Computed values

Q: What does r2SCAN+rVV10 give for tetragonal LaOs2As2 (lanthanum osmium arsenide) in P4/nmm (no spin)?
A: The computed band gap is 0.00 eV.

Q: What does hybrid DFT (HSE06) give for orthorhombic intermetallic Rb3AuPb4 in Pmmn?
A: The computed band gap is 0.67 eV.

Q: What does DD-RSH-CAM with spin-orbit coupling give for LaB3O6 in C2/c?
A: The computed band gap is 9.63 eV.

Q: What does hybrid DFT (HSE06) give for trigonal Ca2MgO3 (calcium magnesium oxide) in P-3m1?
A: The computed band gap is 5.73 eV.